Calculated properties

At the r²SCAN+D4 level, YGeTe (P-3m1) shows a net magnetization of 0.00 Bohr magnetons per atom.

According to DD-r²SCANH with spin-orbit coupling, Ba8Bi3AsSe2 (P1) has a calculated band-gap energy of 1.24 eV.

According to DFT-HSE06, MgSi24As28 (C2/m) has a calculated band-gap energy of 0.71 eV.

According to DFT-r2SCAN, the (221) surface of Pd2In3Sn (Pn-3m) has a surface formation energy of 0.86 J/m^2.